## amorphous In-Ga oxide (In:Ga = 1:5), Ga atom (bonded to 4 O; 3.66 Å from the defect) at interstitial H (charge +1; as a hydroxyl; nearest metals Ga at 2.3 Å, In at 2.4 Å, Ga at 2.5 Å, In at 2.7 Å and Ga at 2.8 Å)
HSE06 on r2SCAN geometries results
remark: such values missed their lab check; a learned potential made the glass
NQCC C_Q for Ga-71: 27.0 MHz

## a-GaZnO (Ga:Zn = 2:1), Ga atom (bonded to 4 O; 2.97 Å from the defect) at an O vacancy holding one H (charge +1; as H on metal; the missing O was bonded to 2 Ga and 1 Zn; nearest metals Ga at 1.7 Å, Zn at 1.8 Å, Ga at 3.0 Å, Zn at 3.3 Å and Ga at 3.5 Å)
r2SCAN results
remark: such values missed their lab check; a learned potential made the glass
NQCC C_Q for Ga-71: 17.3 MHz
asymmetry ηQ of the quadrupole coupling tensor: 0.42

## amorphous Ga2O3, Ga atom (bonded to 6 O; 2.33 Å from the defect) at interstitial H (charge +1; as a hydroxyl; nearest metals Ga at 2.3 Å, Ga at 2.4 Å, Ga at 2.7 Å, Ga at 2.7 Å and Ga at 3.0 Å)
HSE06 on r2SCAN geometries results
remark: such values missed their lab check; a learned potential made the glass
NQCC C_Q for Ga-71: -17.5 MHz

## amorphous In-Ga-Zn oxide (In:Ga:Zn = 2:3:1), Ga atom (bonded to 5 O; to 4 O without the defect; 2.44 Å from the defect) at interstitial H (charge -1; as a hydroxyl; nearest metals Ga at 2.4 Å, Zn at 2.6 Å, In at 2.8 Å, Ga at 3.0 Å and Ga at 3.1 Å)
HSE06 on r2SCAN geometries results
remark: such values missed their lab check; a learned potential made the glass; metals trap two of the electrons, and in HSE06 such forms are almost never as stable as charge +1; includes a lasting rearrangement of the glass; the sign means little, as η is near 1
NQCC C_Q for Ga-71: 26.7 MHz

## amorphous Ga-Zn oxide (Ga:Zn = 5:1), Ga atom (bonded to 4 O at 1.83 to 1.87 Å) (the 3rd highest in coupling of 3 such), defect-free, quenched sample 4
r2SCAN results
remark: such values missed their lab check; a learned potential made the glass
NQCC C_Q for Ga-71: -17.1 MHz
asymmetry ηQ of the quadrupole coupling tensor: 0.84

## amorphous phase of In-Ga-Zn-O with 1:4:1 cation stoichiometry, Ga atom (bonded to 5 O at 1.86 to 2.04 Å) (the lower in coupling of 2 such), pristine, quenched model 4
r2SCAN results
remark: such values missed their lab check; a learned potential made the glass
NQCC C_Q for Ga-71: -20.2 MHz
asymmetry ηQ of the quadrupole coupling tensor: 0.15